Simulation summary

- the gas-phase dissociative electron attachment e⁻ + GeMe2(iPr) → GeMe(iPr) + CH3⁻: CCSD(T)//ωB97X-D3(BJ) (remark: not checked against measurements) thermochemical threshold at 0 K 2.05 eV
- the aqueous cleavage of the Si-O bond of SiF3-OSiH3 (a cluster model of SiO2) by H3PO4, 2 further explicit waters, etchant at 1 mol/L, associative path: ωB97M-V/SMD//B3LYP-D4 (remark: this method missed its lab check) free energy of the pre-reaction complex with respect to the isolated reactants at 25 °C 23.5 kJ mol⁻¹, relative Gibbs energy of intermediate 1 (adduct, 25 °C, separated reactants = 0) 10.6 kJ mol⁻¹, ΔG‡(TS2) with respect to the separated reactants for Si–O bond formation at 25 °C 41.0 kJ mol⁻¹, Gibbs free energy of the second intermediate (adduct) relative to the separated reactants at 25 °C 19.9 kJ mol⁻¹, relative Gibbs energy of intermediate 3 (adduct, 25 °C, separated reactants = 0) 22.3 kJ mol⁻¹, relative Gibbs energy of TS4 (hydrogen transfer, 25 °C, separated reactants taken as zero) 39.6 kJ mol⁻¹
- Pca2₁ HfO2 with 6.25% Gd on cation sites, compensated by vacancies on 1.56% of O sites, (111) film at -3% biaxial strain, one quasi-random Hf30Gd2O63 cell, uniform polarization reversal with the polar and spacer layers swapping roles: HSE06 on r²SCAN+rVV10 geometries (remark: not checked against measurements) ferroelectric switching barrier 37.5 meV per formula unit
- amorphous SiO2 with 4.1 OH per nm², band of the Mo-O stretch of O bonded to Mo (one mode per cell) at the reacting site before the step O-H* + O-MoOCl3* → (O)2MoOCl2* + HCl (earlier: MoOCl4 binds at O-H and loses Cl as HCl), 1.5 nm² cell: rev-vdW-DF2 (remark: one small patch, and a learned potential made the glass) mean length of the bonds involved in the stretch 1.669 angstrom
- first TS on the Si–N cleavage pathway for water attack on the SiCN model cluster SiF3-N(CH3)2 in aqueous solution, 3 further explicit waters, in pure water, associative path; at this point: Si-O forms: ωB97M-V/SMD//B3LYP-D4 Wiberg index of the scissile Si–N bond to the leaving group 0.81, charge of the central Si in Knizia's intrinsic atomic orbital scheme 2.02 e, partial charge on the leaving nitrogen from intrinsic atomic orbital analysis -0.72 e, bond order (Wiberg) of the nascent Si–O bond 0.12
- hexagonal La2O3 in No. 164, (Al(La)–Zr(La)) defect complex, charge -1, C1 symmetry, local vibrational mode: the highest of 4 found about its light atoms, mainly a stretch of O-Al: r2SCAN (remark: its lab check passed, but had no case like this) ω_harm 730 cm^-1, harmonic frequency ω with an O atom 1.77 Å away from the defect's Al labeled as ¹⁸O instead of ¹⁶O 709 cm^-1
- amorphous gallium-zinc oxide (2:1 Ga:Zn), O atom (bonded to 3 Ga; 2.93 Å from the defect) at interstitial H (charge +1; as a hydroxyl; nearest metals Ga at 2.3 Å, Ga at 2.6 Å, Ga at 2.7 Å, Ga at 3.1 Å and Ga at 3.3 Å): HSE06 on r²SCAN geometries (remark: such values missed their lab check; a learned potential made the glass; includes a lasting rearrangement of the glass) ¹⁷O quadrupolar coupling constant C_Q 5.83 MHz
- gas-phase reaction between MoO2Br2 and SiHCl yielding the insertion product MoO2(SiHBrCl)Br: transition-state theory with Eckart tunneling on r²SCAN-D4//ωB97X-D3(BJ) (remark: the same calculation in ωB97M-V missed its lab check on rates; in ωB97M-V at 300 °C it's limited by collisions, so only an upper bound; overstated, as the saddle lies below the reactants; may be far slower at low pressure) log10 of the high-pressure-limit rate constant (cm³ molecule⁻¹ s⁻¹) at 100 °C -9.5, log10 of the high-pressure-limit rate constant (cm³ molecule⁻¹ s⁻¹) at 200 °C -9.5, log10 of the high-pressure-limit rate constant (cm³ molecule⁻¹ s⁻¹) at 300 °C -9.4, log10 of the high-pressure-limit rate constant (cm³ molecule⁻¹ s⁻¹) at 400 °C -9.4
- chlorine-passivated Si0.5Ge0.5(100)-2×1 surface (one Cl on each dimer atom), surface Cl atom (bonded to Si of the adsorbate; 2.4 Å above the adsorbate-free surface's top heavy atom) beside reacted trisilylamine (split into ClH8NSi3 (with Cl from the slab, with no bond to the surface) and H (on Ge)), coverage 0.82 per nm²: r²SCAN on r²SCAN+rVV10 geometries (remark: one random arrangement of the alloy; other products may be lower) initial-state Bader charge of Cl (no core hole) -0.77 e, q_Bader(Cl) with the core hole (hole charge included) 0.01 e
- bare Ti(0001), C atom (in C3H7Si; bonded to 2 H and Si, and to 3 Ti of the surface; one of 2 alike) of reacted SiMe3Cl (split into C3H7Si (on Ti), 2 × H (on Ti) and Cl (on Ti)), coverage 0.84 per nm²: RPBE ΔSCF on r²SCAN+rVV10 geometries (remark: its lab check passed, but had no case like this; other products may be lower) C 1s core-level binding energy (CLBE, Fermi-level reference, aligned to one measured peak) 283.61 eV
- a-InGaZnO (In:Ga:Zn = 4:1:1), O atom (bonded to 4 In; 3.23 Å from the defect) at interstitial H (charge -1; as a hydroxyl; nearest metals In at 2.5 Å, In at 2.7 Å, In at 2.8 Å, In at 3.2 Å and In at 3.3 Å): HSE06 on r²SCAN geometries (remark: such values missed their lab check; a learned potential made the glass; metals trap two of the electrons, and in HSE06 such forms are almost never as stable as charge +1; includes a lasting rearrangement of the glass) ¹⁷O quadrupolar coupling constant C_Q -3.42 MHz
- bare C54-TiSi2(001), N atom (bonded to 2 H and C, and to Ti of the surface) of intact adsorbed MeNH2, coverage 0.64 per nm²: PBEsol ΔSCF on r²SCAN+rVV10 geometries (remark: not checked against measurements; the thin slab distorts; the surface is metastable, as it has a lower form) core-level N 1s binding-energy shift (relative to N bonded to 2 H and C in gaseous MeNH2, after adding the adsorbate-free surface's work function) -0.72 eV